DFT results

LDA gives Cs2NaZnF6 (Fm-3m) (remark: doubtful: the average over energy may be far from the value at the Fermi level itself, and can even change the other way) a density of states within about 0.2 eV of the Fermi level of 0.966 states/eV per atom.

optB88-vdW predicts that intermetallic BaPt₂In (R3̄m, no. 166) has a density of states within about 0.2 eV of the Fermi level of 0.415 states/eV per atom and a mean Fermi velocity of 5.641 10⁵ m/s.

mBEEF predicts that intermetallic AgCu₂Ga (P6̄m2, no. 187) (lattice parameters set to AgCu₂Al values) has a density of states within about 0.2 eV of the Fermi level of 0.211 states/eV per atom and a mean Fermi velocity of 10.24 10⁵ m/s.

HSE12 predicts that intermetallic Rh₃PtAl₄ (Pmmm, no. 47) (pressure: 6 GPa) has a density of states within about 0.2 eV of the Fermi level of 0.161 states/eV per atom.